formula  space group  system  functional  remark  result
reaction PCl2(NCO)⁺(g) → PCl(NCO)⁺(g) + Cl(g)  -  -  ωB97M-V//ωB97X-D3(BJ)  not checked against measurements  D(0 K) 1.88 eV
near-interface oxygen vacancy in a-Al2O3/a-In3GaZn2O8  -  0.4 Å into the amorphous In3GaZn2O8 from interface 1, total charge 0, reaction: the O vacancy + H2 → 2 H on its cations  r2SCAN + transition-state theory with a kT/h prefactor  one path at one site in one model; not checked against measurements  decadic logarithm of the forward rate constant in 1/s, corrected for zero-point energy, at 125 °C 5.0; decadic logarithm of the forward rate constant in 1/s, corrected for zero-point energy, at 400 °C 8.5; decadic logarithm of the ZPVE-corrected rate constant of the reverse reaction in s⁻¹ at 125 °C -2.1; decadic logarithm of the ZPVE-corrected rate constant of the reverse reaction in s⁻¹ at 400 °C 4.3
single gas-phase pair of neutral Fe and La atoms  -  lowest electronic state found, spin-unrestricted  scalar-relativistic r2SCAN  -  N↑ − N↓ at 0.3 Å separation 3; N↑ − N↓ at 0.35 Å separation 1; N↑ − N↓ at 0.4 Å separation 1; N↑ − N↓ at 0.45 Å separation 3; N↑ − N↓ at 0.5 Å separation 3; N↑ − N↓ at 0.6 Å separation 1
the reaction C2H2* → CHC* + H* on Si-terminated TaSi2(10-12)  -  -  optB88-vdW//rev-vdW-DF2  not checked against measurements  reaction energy for separately adsorbed reactants and products -0.07 eV
orthorhombic Pca2_1 Hf0.5Zr0.5O2 with Y and Ti on 6.25% and 3.12% of the cation sites and compensating V_O on 1.56% of the O sites  -  stress-free, one quasi-random Zr15Hf14Y2TiO63 cell, uniform polarization reversal through the tetragonal structure  DFT-LDA  not checked against measurements  barrier height for polarization switching 27.3 meV per formula unit; total energy change on polarization reversal with the dopant configuration frozen 1.9 meV per formula unit; half the switched polarization along c 51.0 μC/cm2
amorphous SiO2 surface with 4.1 OH groups per nm²  -  band of the symmetric Si-Cl stretch of Cl bonded to Si (mixed with the motion of the slab's own bonds; skeletal bend at Si bonded to three Cl and O; one mode per cell) at the reacting site before the step O-H* + O-SiCl3* → (O)2SiCl2* + HCl (earlier: SiCl4 binds at O-H and loses Cl as HCl), 1.5 nm² cell  rev-vdW-DF2  such values missed their lab check in r2SCAN+rVV10; one small patch, and a learned potential made the glass; less sure, as it couples to atoms that were held  harmonic wavenumber 439 cm-1
W  Im-3m  Zn solute–vacancy exchange jump into a neighboring W site, 2.74 Å jump with fractional vector 0.5, 0.5, 0.5  GGA-PBEsol  not checked against measurements  migration barrier 0.35 eV
aqueous cleavage of the Si-B bond of Si(OH)3-BH3⁻ (a cluster model of boron-doped silicon) by water  -  3 further explicit waters, in pure water, direct path with no adduct  ωB97M-V/C-PCM//B3LYP-D4  this method missed its lab check  maximum Gibbs energy rise from the reactants or any minimum to a later transition state at 25 °C 137.2 kJ/mol; log10 of the pseudo-first-order Eyring rate constant per bond in s⁻¹ at 25 °C in pure water -11.3
an isolated pair of neutral Be and Xe atoms  -  lowest electronic state found, relative to the separate atoms  scalar-relativistic r2SCAN  not checked against measurements  pair potential V(r) at r = 0.4 Å 895.3 eV; pair potential V(r) at r = 0.45 Å 671.6 eV; pair potential V(r) at r = 0.5 Å 512.1 eV; pair potential V(r) at r = 0.6 Å 306.8 eV; pair potential V(r) at r = 0.7 Å 190.8 eV; pair potential V(r) at r = 0.8 Å 124.7 eV
hydrogenated silicon nitride glass (SiN:H, H atomic fraction 20%) represented by Si44N62H26  -  reaction Si-H + NH3 → Si-NH2 + H2 of one molecule with one Si-H bond, at one 1.48 Å bond picked for a low transition state, with the attacked Si bonded to H at 1.48, N at 1.78, N at 1.81 and N at 1.82 Å, and the leaving H to 1 Si  r2SCAN on r2SCAN+rVV10 geometries  not checked against measurements; the glass is a bond-switching model  pre-reactive complex energy relative to the separated reactants (free molecule and empty glass) -0.41 eV
gas-phase dissociation GeH3(NHtBu) → GeH2(NHtBu) + H  -  -  PBE0-D3(BJ)//ωB97X-D3(BJ)  not checked against measurements  BDE(0 K) 3.24 eV
gas-phase dissociative ionization e⁻ + AlMe(AsH3) → AlMe + AsH3⁺ + 2 e⁻  -  -  PBE0-D3(BJ)//ωB97X-D3(BJ)  not checked against measurements  thermochemical reaction threshold ΔE(0 K) 9.84 eV
SiCl2* → SiCl* + Cl* on Rh(111)  -  -  optB88-vdW//rev-vdW-DF2  not checked against measurements  reaction energy for separately adsorbed reactants and products -0.52 eV
CH3C(C)CH3* + O* → CH3C(C)CH2* + OH* step on the (0001) surface of Ru  -  -  harmonic transition-state theory on optB88-vdW//rev-vdW-DF2  the same calculation in rev-vdW-DF2 missed its lab check on barriers  common logarithm of the rate constant of the forward reaction in s⁻¹ per site, at 200 °C and unit coverages -0.1; common logarithm of the rate constant of the forward reaction in s⁻¹ per site, at 300 °C and unit coverages 2.2; common logarithm of the rate constant of the forward reaction in s⁻¹ per site, at 400 °C and unit coverages 3.8; log10 of the reverse rate coefficient in s⁻¹ per surface site at 300 °C, for unit coverages of the reacting species 6.9
α-Al2O3  -  Sr on the Al site, charge -1, Sr relaxed off the site, no free-carrier scattering, 1e20 defects/cm³  HSE06 (partly with r2SCAN force constants) + T-matrix and Boltzmann transport  the same calculation in r2SCAN missed its lab check on dopants that give free carriers  mean phonon-defect scattering rate at 2 THz (mass perturbation only) 0.46 ns⁻¹; mean phonon-defect scattering rate at 3 THz (mass perturbation only) 3.4 ns⁻¹; mean phonon-defect scattering rate at 4 THz (mass perturbation only) 20 ns⁻¹; mean phonon-defect scattering rate at 6 THz (mass perturbation only) 200 ns⁻¹; mean phonon-defect scattering rate at 8 THz (mass perturbation only) 82 ns⁻¹; mean phonon-defect scattering rate at 12 THz (mass perturbation only) 40 ns⁻¹
heavily doped β-Ga2O3 (C2/m) in which Ge occupies 2.5% of the Ga positions (N_Ge = 9.5×10²⁰ cm⁻³)  -  periodic array of neutral dopants, site beside 4 O, at the undoped r2SCAN lattice, site symmetry m, no spin-orbit coupling  HSE06 on r2SCAN geometries  this method missed its lab check; another form is close in energy, and other methods may prefer it  calculated host band gap change from the same number of free electrons alone (jellium countercharge, no dopant atoms) -0.108 eV; absorption-edge blueshift for the pristine host with as many added electrons and a uniform compensating background 0.978 eV; m*e,opt of the undoped host at matched carrier density with jellium compensation 0.404 m0; unscreened plasma frequency of the undoped host with the same number of electrons in a jellium background 1.80 eV
reaction Sc(C2H5)Cp2* + H* → ScCp2* + C2H6* on Al/Sc-terminated Al3Sc(111)  -  -  harmonic transition-state theory on RPBE//rev-vdW-DF2  -  common logarithm of the rate constant of the forward reaction in s⁻¹ per site, at 200 °C and unit coverages 4.7; common logarithm of the rate constant of the forward reaction in s⁻¹ per site, at 300 °C and unit coverages 6.3; common logarithm of the rate constant of the forward reaction in s⁻¹ per site, at 400 °C and unit coverages 7.3; log10 of the reverse rate coefficient in s⁻¹ per surface site at 300 °C, for unit coverages of the reacting species -2.8
TiBr4/m-ZrO2(-111) (clean surface)  -  coverage 0.75 per nm², intact  r2SCAN+rVV10  not checked against measurements  adsorption energy, negative when adsorption is favourable -3.13 eV
bare Cu(111)  -  reaction [CHO2]* + HfCp(NMe2)3 → NMe2* + [CHO2]Hf(C5H5)(NMe2)2* (HfCp(NMe2)3 = (cyclopentadienyl)tris(dimethylamido)hafnium) at a full inhibitor layer of HCOOH (bound by HCOOH → CHO2* + ½ H2; 6.7 per nm²), 1.48 nm² cell, gas at 10 Pa  transition-state theory on rev-vdW-DF2//r2SCAN+rVV10  not checked against measurements; a lower path may exist; a surface atom is drawn up, over an unknown barrier; an unconfirmed saddle; with estimated vibrations  log10 of the rate constant from the adsorbed state in s⁻¹ at 250 °C -2.1
hydrogen-terminated Si(001)-2×1 surface with one arsenic atom just beneath the reaction site  -  reaction H* + H* → H2(g) (recombinative desorption) at the two atoms of one dimer (Si-H and Si-H), 2.36 nm² cell  transition-state theory on RPBE//r2SCAN+rVV10  r2SCAN+rVV10 missed its lab check on barriers  log10(k/s⁻¹) at 400 °C -1.2; log10(k/s⁻¹) at 600 °C 2.3; log10(k/s⁻¹) at 800 °C 4.5; log10(k/s⁻¹) at 1000 °C 6.0
hafnon (HfSiO4)  -  Ga on the Si site  r2SCAN with HSE06 band edges + a polaron self-interaction correction  a charge may not be stable; this method missed its lab check on levels  zero-phonon line for electron capture in charge state 0 6.05 eV; relaxation energy for electron capture in charge state 0 1.23 eV; mean phonon energy ħω for electron capture at q = 0 54 meV; lower bound on the HR factor for electron capture at charge 0 22.8; classical nonradiative multiphonon (NMP) barrier for electron capture in charge state 0 4.70 eV; full width at half maximum of the emission band at 300 K for electron capture at charge 0 0.69 eV
slab of Si(111) whose top-layer atoms are each capped with one F  -  etch step (*Si)3SiF + H2O(g) → (*Si)3Si(OH) + HF(g) (H2O replacing F), 1.15 nm² cell  r2SCAN+rVV10  -  transition-state shift in the cell's outward dipole moment, referenced to the surface before the step 0.36 e Å; transition-state Hirshfeld charge of the reacting silicon atom 0.18 e; transition-state Hirshfeld charge of the reacting fluorine atom -0.20 e; transition-state Hirshfeld charge of the reacting oxygen atom -0.16 e; transition-state Hirshfeld charge of the reacting hydrogen atom 0.14 e; Δμ⊥ per cell (outward positive, post-step minus pre-step surface, any gas product gone) 0.21 e Å
amorphous phase of In-Ga-Zn-O with 1:3:6 cation stoichiometry  -  O atom (bonded to 1 Ga and 3 Zn; 3.95 Å from the defect) at interstitial H (charge +1; as a hydroxyl; nearest metals Zn at 2.5 Å, Zn at 2.7 Å, In at 2.7 Å, Zn at 2.7 Å and Ga at 2.8 Å)  r²SCAN  such values missed their lab check; a learned potential made the glass; includes a lasting rearrangement of the glass  C_Q(¹⁷O) -3.45 MHz; EFG asymmetry parameter η 0.51
SiCl loss from the ring (cyclo[CH(SiCl)CHCHCHCH]* → (Cp)* + SiCl*) on the Si-terminated (011) face of PtSi with axes b < a < c  -  -  RPBE//rev-vdW-DF2  not checked against measurements  reaction energy for separately adsorbed reactants and products 0.27 eV